First-principles data

Sc2AsTe [P63/mmc] | optB88-vdW (remark: without LO-TO splitting) | highest optical phonon frequency at Γ: 262 cm⁻¹
BeZnSi2Sb2P2 [C2] | r2SCAN meta-GGA | hole conductivity effective mass (directional harmonic mean): 0.206 m_e | arithmetic mean of the Voigt and Reuss shear moduli: 49.66 GPa | Hill-averaged Young's modulus: 121.8 GPa | largest normal-mode wavenumber at the simulation cell's Brillouin-zone center: 502.1 cm⁻¹ | mixing enthalpy with respect to I-4 BeZnSi2P4 and I-4 BeZnSi2Sb4: 84.07 meV per atom | Hill-averaged Poisson ratio: 0.226
ZnAl2O4 spinel [Fd-3m] | DFT-LDA | theoretical band gap Eg: 4.03 eV
carbon dioxide [C2] | DD-r2SCANH | theoretical direct gap Eg,dir: 12.66 eV
BaHfP2 [C2/m] | r2SCAN+D3(BJ)+SOC | mean atomic volume: 24.2 A^3/atom
ZrVRu2 [P4/mmm] | HSE06 hybrid DFT | electronic DOS in a window of about ±0.2 eV centered on the Fermi energy: 0.821 states/eV per atom | average Fermi velocity: 3.196 10⁵ m/s
dititanium oxide [Pnnm] | HSE06 hybrid DFT | theoretical band gap Eg: 0.00 eV
CdPbAs2 [I-42d] | HSE06 hybrid DFT | theoretical band gap Eg: 0.00 eV